We ran r2SCAN+D3(BJ)-ATM on VLaSe4 (space group P2/m, monoclinic) and found that its theoretical band-gap energy is 0.00 eV. We ran r²SCAN on Hf4Zr3N7 (space group R-3m) (+4.5% shear strain between [0001] and [1-100]) and found that its theoretical band-gap energy is 0.00 eV. When NiAs-type AlP (space group P63/mmc, hexagonal) (+1% (0001) biaxial strain, out-of-plane dimension fixed) is calculated with PBE, the theoretical band-gap energy is 0.00 eV. In experiments on unstrained AlP (cubic, F-43m), the band gap is 2.42 eV. We ran PBE on Ta2O5 (space group C2/m, monoclinic) (under biaxial strain of +2% in the (100) plane) and found that its theoretical band-gap energy is 3.15 eV. In the lab, unstrained Ta2O5 (phase not stated) shows a band gap of 4.2 eV (300 K). When CdPbS2 (space group P3m1, trigonal) (at a pressure of 2 GPa) is calculated with GLLB-SC, the theoretical band-gap energy is 2.37 eV. We ran LDA on hexagonal epsilon-NbN (P63/mmc starting geometry (form 1)) and found that its theoretical band-gap energy is 0.00 eV. As measured, NbN (δ, cubic, Fm-3m) has a band gap of 0 eV (a metal, no gap). When Sr3ZrTi2O9 (space group P-3m1) is calculated with PBE, the theoretical band-gap energy is 2.24 eV. When Al4PAs3 (space group Cc, monoclinic) is calculated with SCAN, the theoretical band-gap energy is 1.77 eV. When ZnMgO2 (space group P-4m2, tetragonal) (under biaxial strain of +1% in the (001) plane) is calculated with PBE, the theoretical band-gap energy is 1.89 eV. In the lab, Mg0.5Zn0.5O (alloy) shows a band gap of 4.5 eV (film). When La4N2Te3 (space group Pnnm) is calculated with PBE, the theoretical band-gap energy is 0.72 eV. When SnCdGe2O7 (space group C2, monoclinic) (under biaxial strain of -2.4% in the (001) plane) is calculated with GW (G0W0 from PBEsol), the theoretical band-gap energy is 3.84 eV. When zinc-blende AgCl is calculated with B3LYP, the theoretical band-gap energy is 2.56 eV. When AgCl (Fm-3m) is measured, the band gap is 3.2 eV (indirect). When ScInN2 (space group P3m1, trigonal) (P3m1-ordered, unlike-pair fraction 50%) is calculated with PBEsol, the theoretical band-gap energy is 1.55 eV. When PtMgSr3O6 (space group R-3c, rhombohedral) is calculated with GLLB-SC, the theoretical band-gap energy is 4.43 eV. When GeHfCSn (space group R3m, rhombohedral) is calculated with LDA, the theoretical band-gap energy is 0.00 eV. We ran GFN1-xTB (tight binding) on W2Mo2Se7Te (space group Pm) (remark: doubtful: it relaxed to a cell whose proportions differ from the given one's by over 8%) and found that its theoretical band-gap energy is 0.93 eV.